| compound | space group | theory | B$_0$ [GPa] |
|---|---|---|---|
| Bi2 Ge2 O7 | P2$_1$/c, #14 | r2SCAN | 39 |
| Ac1 Ca1 Sb2 | P6$_3$/mmc, #194 | r2SCAN | 42 |
| Ba1 Ca2 O3 | P$\bar{3}$m1, #164 | r2SCAN | 98 |
| SrAgP | P63/mmc | r2SCAN+rVV10 | 64 |